Computed values

Within HISS, the (100) B2Fe2Gd surface [I4/mmm] (3.6 Å thick film) is found to have an electronic DOS in a window of about ±0.2 eV centered on the Fermi energy of 0.366 states/eV per atom, a spin polarization around the Fermi energy of 39.98 % and a highest spin moment of any atom of 7.002 Bohr magnetons.

Within r2SCAN, the (001) Au8V surface [I4/mmm] (6.0 Å thick film) (remark: not the ground state) is found to have an electronic DOS in a window of about ±0.2 eV centered on the Fermi energy of 0.489 states/eV per atom, a spin polarization around the Fermi energy of 28.02 % and a highest spin moment of any atom of 2.796 Bohr magnetons.

The (100) surface of Ta2NbMo5 [I4/mmm] (11.2 Å film) was studied in HSE12s, where its electronic DOS in a window of about ±0.2 eV centered on the Fermi energy equals 0.634 states/eV per atom.

Within r2SCAN, a (0001) surface slab of Ru3Ta (ca. 9 Å thick, outermost ruthenium exchanged for cobalt) is found to have an electronic DOS in a window of about ±0.2 eV centered on the Fermi energy of 0.877 states/eV per atom, a spin polarization around the Fermi energy of -19.33 % and a highest spin moment of any atom of 1.750 Bohr magnetons.

Within mTASK, D0a NbNi3 (remark: doubtful: the run may have ended in a false, metastable or unconverged electronic or spin state) is found to have an electronic DOS in a window of about ±0.2 eV centered on the Fermi energy of 0.588 states/eV per atom.

Within BEEF-vdW, the (11-20) Ag3Al3Cu2 surface [R3m] (4.2 Å thick film) (remark: doubtful) is found to have an electronic DOS in a window of about ±0.2 eV centered on the Fermi energy of 0.389 states/eV per atom.

Within r2SCAN+rVV10, the (110) AgNiSc2 surface [P4/mmm] (6.7 Å thick film) is found to have an electronic DOS in a window of about ±0.2 eV centered on the Fermi energy of 0.717 states/eV per atom.

Within r2SCAN, the (110) surface of Au2GeBi2 [P-1] (7.7 Å film) is found to have an electronic DOS in a window of about ±0.2 eV centered on the Fermi energy of 0.365 states/eV per atom.